First-principles data

Compound	Space group	System	Theory	Surface energy [J/m2]
pentaniobium trisilicide	I4/mcm	(114) slab	r2SCAN meta-GGA	2.56